Calculated properties

When Al3 Ge4 Tb2 (Cmce, #64) is calculated with r2SCAN, the Tb-5d N(E_F) per eV per Tb atom is 0.34, the Al-3p N(E_F) per eV per Al atom is 0.10, the Ge-4s N(E_F) per eV per Ge atom is 0.033 and the Ge-4p N(E_F) per eV per Ge atom is 0.14.
When HgIn5Br6 (C2/m) is calculated with r2SCAN+rVV10, the E_above_hull is 93 meV atom⁻¹, the cohesive energy (E_coh) is 2.54 eV per atom, the density is 5.44 g/cc and the ΔH_f (incl. SOC) is -0.620 eV per atom.
We ran r2SCAN on Au1 Pd9 Ta2 (P4/mmm, #123) and found that its Im ε_inter at ħω = 3 eV is 23 and its Im ε_inter at ħω = 5 eV is 7.0.
When Ag1 La1 Y2 (P4/mmm, #123) is calculated with r2SCAN, the rigidity modulus is 24.1 GPa, the modulus of elasticity in tension is 61.0 GPa, the Poisson ratio (ν) is 0.27, the density is 5.96 g/cc, the inverse volume compressibility is 43.5 GPa and the universal elastic anisotropy index is 1.0.
We ran r2SCAN on Ac2 Fe1 N3 (Immm, #71) and found that its cell volume per atom is 16.4 Å³/atom.
When C10H6O2S2 (P21/c, #14) is calculated with r2SCAN+rVV10, the formation enthalpy is -0.08 eV per atom.
We ran r2SCAN on Cr4 Se8 Si1 (F-43m, #216) and found that its formation enthalpy is -0.72 eV per atom.
We ran r2SCAN on Ga1 Ni2 Zr2 (Immm, #71) and found that its zirconium electric field gradient (V_zz) is -0.69 ×10²¹ V/m², its EFG asymmetry parameter η at the Zr site is 0.95, its magnitude of C_Q(Zr) is 2.93 MHz, its highest ν_NQR(Zr) is 0.783 MHz, its nickel electric field gradient (V_zz) is -3.51 ×10²¹ V/m² and its EFG asymmetry parameter η at the Ni site is 0.69.